[RPBE] germanium diffusion in bulk face-centered cubic rhodium (remark: the same calculation in r2SCAN missed its lab check): Ge–V pair migration energy (Rh sites) = 1.37 eV